isolated P⁰–Br⁰ atom pair, lowest electronic state found, relative to the separated-atom limit by scalar-relativistic ωB97M-V (remark: not checked against measurements) => interatomic potential energy U(r) at r = 1.1 Å 66.36 eV, interatomic potential energy U(r) at r = 1.2 Å 42.89 eV, interatomic potential energy U(r) at r = 1.3 Å 26.72 eV, interatomic potential energy U(r) at r = 1.4 Å 15.83 eV, interatomic potential energy U(r) at r = 1.5 Å 8.614 eV, interatomic potential energy U(r) at r = 1.6 Å 3.921 eV
a-InGaZnO (In:Ga:Zn = 3:1:1), O atom (bonded to 1 Ga and 2 Zn; 2.97 Å from the defect) at an O vacancy (charge +2; the missing O was bonded to 2 In and 1 Zn; nearest metals In at 2.6 Å, In at 2.6 Å, Zn at 2.9 Å, Ga at 3.1 Å and In at 3.5 Å) by HSE06 on r2SCAN geometries (remark: such values missed their lab check; a learned potential made the glass; includes a lasting rearrangement of the glass; the sign means little, as η is near 1) => electric quadrupole coupling constant C_Q of the O-17 nucleus -4.54 MHz
a-InGaZnO (In:Ga:Zn = 2:1:1), O atom (bonded to 1 In, 1 Ga and 1 Zn; 3.92 Å from the defect) at interstitial H (charge +1; as a hydroxyl; nearest metals Zn at 2.5 Å, In at 2.5 Å, In at 2.6 Å, Ga at 2.7 Å and In at 3.1 Å) by LAK on r2SCAN geometries (remark: such values missed their lab check; a learned potential made the glass) => electric quadrupole coupling constant C_Q of the O-17 nucleus 5.32 MHz
thermal atomic layer deposition of Mo on the (321) face of molybdenum from bis(cyclopentadienyl)molybdenum(IV) dihydride and then O2, doses: 10 Pa for 2 s then 100 Pa for 10 s, with 5 s purges by a mean-field microkinetic model on r2SCAN+rVV10//rev-vdW-DF2 (worse than guessing on published processes) (remark: this model missed its lab check; every site acts as a step edge in the model; the precursor already loosens a ligand as it lands; the model has no sink for the precursor's carbon, so any that stays limits growth; saturation is unsure, as dense layers rebuild the surface; self-limited growth) => net Mo GPC at 400 °C 2.2 atoms/nm²
single Cl-for-O substitution in amorphous-phase InGaZnO4, where the host O had one 1.91 Å bond to Zn and three bonds to In of 2.16, 2.16 and 2.29 Å by r²SCAN (remark: a learned potential made the glass; not checked against measurements; one site in one model) => reaction energy for filling the oxygen vacancy with ½Cl2 (charge state 0 → +1, Fermi level at the CBM, negative if favorable) -1.42 eV, reaction energy for filling the oxygen vacancy with ½Cl2 (charge state +2 → +1, Fermi level at the CBM, negative if favorable) -1.94 eV
surface-hydroxylated m-HfO2(-111) (2.3 OH_t and 2.3 OH_br per nm²), surface Hf atom (bonded to 6 O, and to C of the adsorbate; 1.6 Å below the adsorbate-free surface's top heavy atom) beside intact adsorbed pyrrole, θ = 0.76 nm⁻² by r2SCAN ΔSCF on r2SCAN+rVV10 geometries (remark: its lab check passed, but had no case like this; less sure for a transition metal in a compound) => Hf 4f7/2 CLS relative to the substrate component 0.17 eV, Hf 4f7/2 initial-state shift vs. the substrate line 0.19 eV, final-state contribution to the Hf 4f7/2 core-level shift relative to the substrate peak -0.02 eV
gas-phase dissociative ionization e⁻ + ScCl3(NHMe2) → ScCl3 + HNMe2⁺ + 2 e⁻ by PBE0-D3(BJ)//ωB97X-D3(BJ) (remark: not checked against measurements) => minimum energy thermochemically required for the reaction at 0 K 9.83 eV
AuCu3-type ScIn3 [Pm-3m], r2SCAN structure by HSE06 + Boltzmann transport with a constant mean free path (remark: the same calculation in r2SCAN missed its lab check) => apparent charge-carrier density from the modulus of the mean Hall constant at 295 K 3.53 ×10²² cm⁻³, Hall mobility per nanometre of carrier mean free path (T = 295 K) 1.62 cm² V⁻¹ s⁻¹
gaseous CCl3Br, name: bromotrichloromethane by binary-encounter-Bethe (BEB) theory on Hartree-Fock orbitals with an ωB97M-V threshold (remark: not checked against measurements) => total ionization cross section at an incident electron energy of 100 eV 13.9 Å², total ionization cross section at an incident electron energy of 200 eV 10.7 Å², total ionization cross section at an incident electron energy of 500 eV 6.16 Å², total ionization cross section at an incident electron energy of 1000 eV 3.70 Å²
monoclinic HfO2, space group P21/c, doped with aluminum (6.25% of cation sites) and containing 1.56% compensating oxygen vacancies, lattice-matched to the polar phase's (111) plane under +2% biaxial strain, own minimum-energy orientation, cation disorder from a single Hf30Al2O63 SQS by HSE06 on r2SCAN+rVV10 geometries (remark: not checked against measurements) => calculated band gap (counting any defect levels) 5.6 eV
Ti-doped tetragonal ZrO2 (P42/nmc) with 12.5% of the cation sites substituted, unstressed, disorder represented by a single Zr28Ti4O64 quasirandom cell by PBEsol (remark: the same calculation in r2SCAN+rVV10 missed its lab check; the tetragonal cell is distorted, and is tetragonal only on average) => mean static k value at fixed strain 52.5, minimum principal value of the static relative permittivity tensor at fixed strain 21.0, intermediate principal clamped static permittivity ε^S 63.1, largest principal static dielectric constant at fixed strain 73.5
amorphous Si3N4 with 4.3 NH2 and 4.3 NH per nm², reaction NH2* + PhCOOH → C7H5O2* + NH3 (PhCOOH = benzoic acid), 1.16 nm² cell, gas at 10 Pa by transition-state theory on ωB97M-V//r2SCAN+rVV10 (remark: r2SCAN+rVV10 missed its lab check on sticking probabilities; its edge-sharing tetrahedra may be unusually reactive; one patch of a glass that a learned potential made; the slab has a lower form) => log10 of the net rate per site in s⁻¹ at 150 °C, ignoring competing reactions 1.3, log10 of the net rate per site in s⁻¹ at 250 °C, ignoring competing reactions 0.8, log10 of the net rate per site in s⁻¹ at 350 °C, ignoring competing reactions 0.5, log10 of the net rate per site in s⁻¹ at 450 °C, ignoring competing reactions 0.2
substitutional fluorine impurity on a host site 0.7 Å below the stepped (211) face of iridium, fluorine relaxes away from the ideal site by BEEF-vdW on rescaled rev-vdW-DF2 geometries (remark: the same calculation in rev-vdW-DF2 missed its lab check on pure metals; metastable, as the impurity lies lower away from the site) => substitution energy of F for Ir (F referenced to gas-phase HF minus ½ H2, Ir to solid Ir) 1.69 eV, segregation energy relative to the equivalent site 4.6 Å below the surface (negative if this site is favored) -2.65 eV
rupture of the Si–O bond of Si(OSiH3)2(OH)-OSiH3 (a molecular model of SiO2) on attack by acetic acid in water, 3 additional explicit H₂O, etchant at 1 mol L⁻¹, associative reaction path by PBE0-D3(BJ)/SMD//B3LYP-D4 (remark: this method missed its lab check; in ωB97M-V/SMD it lies below a neighboring minimum, so is no barrier from that side) => free energy of TS1 with respect to the isolated reactants at 25 °C (Si–O formation with 2 H transfers) 70.0 kJ/mol, ΔG of TS2 vs. separated reactants (H transfer, 25 °C) 69.1 kJ/mol
gas-phase reaction TiH(OtBu)3 → Ti(OtBu)2 + tBuOH by ωB97M(2)//PBE0-D3(BJ) (remark: not checked against measurements; the saddle lies below the separated products; the program warned about an electronic state; the products need a change of spin) => single-step enthalpy barrier at 298 K 241.1 kJ/mol
amorphous In-Ga-Zn oxide (In:Ga:Zn = 2:2:1), O atom (bonded to 2 In, 1 Ga and 1 Zn; to 1 In, 1 Ga and 1 Zn without the defect; 2.41 Å from the defect) at interstitial H (charge -1; as a hydroxyl; nearest metals Zn at 2.2 Å, In at 2.5 Å, In at 2.6 Å, Ga at 2.7 Å and Zn at 2.7 Å) by r²SCAN (remark: such values missed their lab check; a learned potential made the glass; metals trap two of the electrons, and in HSE06 such forms are almost never as stable as charge +1; includes a lasting rearrangement of the glass) => electric quadrupole coupling constant C_Q of the O-17 nucleus 2.86 MHz, electric-field-gradient (EFG) asymmetry η 0.23
the aqueous oxidation of the Ge-H bond of Ge(GeH3)3-H (a cluster model of germanium) by HO2⁻, 3 further explicit waters, etchant at 1 mol/L, one-step oxidation by B3LYP-D4/C-PCM (remark: this method missed its lab check; ωB97M-V's barriers for Ge and SiGe are far above those from measured etch rates) => ΔG at 25 °C from the lower to the upper of the two points defining the ωB97M-V barrier 97.7 kJ/mol
a-InGaZnO (In:Ga:Zn = 2:3:1), O atom (bonded to 1 In and 2 Ga; 3.30 Å from the defect) at an O vacancy holding one H (charge -1; as H on metal; the missing O was bonded to 1 In and 2 Ga; nearest metals Ga at 1.6 Å, Ga at 2.2 Å, In at 2.5 Å, Ga at 2.7 Å and Ga at 3.5 Å) by HSE06 on r2SCAN geometries (remark: such values missed their lab check; a learned potential made the glass; it may ionize in a larger cell; metals trap two of the electrons, and in HSE06 such forms are almost never as stable as charge +1) => electric quadrupole coupling constant C_Q of the O-17 nucleus -3.72 MHz
the gas-phase dissociative electron attachment e⁻ + HfCl3(OCH2CF3) → HfCl2(OCH2CF3)⁻ + Cl by ωB97M-V//ωB97X-D3(BJ) (remark: not checked against measurements) => minimum energy thermochemically required for the reaction at 0 K 4.07 eV
gas-phase reaction BMe2I → BMe2 + I by ωB97M-V//PBE0-D3(BJ) (remark: not checked against measurements) => enthalpy of bond dissociation at 298 K 352.3 kJ/mol, reaction Gibbs free energy at 298 K and 1 bar 313 kJ/mol, reaction Gibbs free energy at 500 K and 1 bar 286 kJ/mol, reaction Gibbs free energy at 700 K and 1 bar 258 kJ/mol
gaseous NiCl2(C2H4), name: dichloro(ethylene)nickel by ωB97M-V//ωB97X-D3(BJ) => E(cation, rearranged minimum) − E(cation, neutral geometry) -1.00 eV, ΔE_relax (anion, neutral geometry → anion geometry) -0.30 eV
zinc-blende SiGe, interstitial C atom, an ordered alloy, charge +1, spin 1/2, about C2v symmetry, nucleus: Si with 4 Ge at 2.38 to 2.40 Å, 5.39 Å from the atom with the most spin, mean of 4 alike by r2SCAN on HSE06 geometries (remark: sensitive to the k-mesh) => net spin within the atom's Voronoi cell 0.014 electrons
substitutional defect Cl_Se in an unsupported 1T-SnSe2 sheet one monolayer thick by HSE06 => preferred charge state when the Fermi level lies at the middle of the band gap 1 e, largest stable q (signed) 1 e, minimum stable charge state 0.00 e
HfO2/SiO2 on Si0.75Ge0.25(001) pseudomorphically strained to Si, Ge atom (bonded to 3 Si at 2.36 to 2.40 Å and 1 Ge at 2.42 Å; 5.9 Å into the Si0.75Ge0.25 from the Si0.75Ge0.25/SiO2 interface at the channel's upper face) in a stack by PBEsol ΔSCF on HSE06 geometries (remark: atoms' shifts narrowly missed their lab check; one small model of the interface; the alloy is an ordered stand-in) => Ge 2p CLS vs. mean BE inside Si0.75Ge0.25 0.01 eV, ΔEB(Ge 2p, initial state) relative to the Si0.75Ge0.25 interior mean 0.01 eV, final-state term of ΔEB(Ge 2p) relative to the mean line in the Si0.75Ge0.25 interior 0.00 eV